DFT results

* Sc3Ni2Zn (space group P4/mmm): GGA-PBEsol density of states within about 0.4 eV of the Fermi level 0.721 states/eV per atom, highest zone-centre vibration of the computed cell 266.7 cm⁻¹
* Ba3SrZnAu (space group Pmm2): GGA-PBEsol density of states within about 0.4 eV of the Fermi level 1.182 states/eV per atom, highest zone-centre vibration of the computed cell 103.2 cm⁻¹
* δ-hafnium nitride: HSE06 hybrid DFT density of states within about 0.4 eV of the Fermi level 0.249 states/eV per atom
* Ti2InN (space group C2/m): HSE06 hybrid DFT density of states within about 0.4 eV of the Fermi level 0.370 states/eV per atom
* CuPt3Al8 (space group Pm-3m): GGA-PBEsol density of states within about 0.4 eV of the Fermi level 0.376 states/eV per atom
* D019 Ni3Sn: WC density of states within about 0.4 eV of the Fermi level 0.823 states/eV per atom
* Ti7MnGe4 (space group C2/m), (001) in-plane biaxial strain of -0.8%: r2SCAN meta-GGA density of states within about 0.4 eV of the Fermi level 0.684 states/eV per atom, energy relative to the unstrained cell 2.208 meV/atom, mean in-plane stress, positive in tension -2.970 GPa
* A15 Ti3Au: LAK density of states within about 0.4 eV of the Fermi level 1.022 states/eV per atom
* TiSe (titanium monoselenide) (space group P4/mmm): r2SCAN meta-GGA density of states within about 0.4 eV of the Fermi level 0.531 states/eV per atom, shear modulus (Hill average) 101.6 GPa, Young's modulus (Hill average) 239.2 GPa, highest zone-centre vibration of the computed cell 208.8 cm⁻¹, Poisson's ratio (Hill average) 0.177, longitudinal speed of sound in a polycrystal 6.353 km/s
* Ru2CuPtO8 (space group Immm), -1% biaxial strain in the (100) plane: r²SCAN-L density of states within about 0.4 eV of the Fermi level 0.623 states/eV per atom
* TaRu3Al2 (space group P4/mmm): DFT-LDA density of states within about 0.4 eV of the Fermi level 0.418 states/eV per atom
* FeNi3 (space group P4/mmm), at the lattice parameters of FePt3: PBEsol+SOC density of states within about 0.4 eV of the Fermi level 1.699 states/eV per atom, largest spin moment on one atom 3.282 μB, largest orbital moment on one atom, in size 0.087 μB; vs observed: unstrained Fe0.25Ni0.75 (Pm-3m): ordered moment = 3.1 μB (single crystal, for Fe, 300 K, atomically ordered, neutron scattering)
* Ag4InGaO8 (space group I-4): SG4 density of states within about 0.4 eV of the Fermi level 0.464 states/eV per atom
* BaMn2PbGe (space group Cmcm): r2SCAN meta-GGA (remark: not the ground state) density of states within about 0.4 eV of the Fermi level 0.326 states/eV per atom, spin polarisation near the Fermi level 22.01 %, highest zone-centre vibration of the computed cell 217.4 cm⁻¹, largest spin moment on one atom 4.135 μB
* HfIrCoIn (space group Imm2): r2SCAN meta-GGA density of states within about 0.4 eV of the Fermi level 0.320 states/eV per atom, spin polarisation near the Fermi level 58.34 %, highest zone-centre vibration of the computed cell 196.7 cm⁻¹, largest spin moment on one atom 1.380 μB
* Y6LuScO2 (space group Fm-3m): OFR2 density of states within about 0.4 eV of the Fermi level 1.156 states/eV per atom, energy of mixing from Y3ScO and Y3LuO in the Pm-3m structure 1.054 meV/atom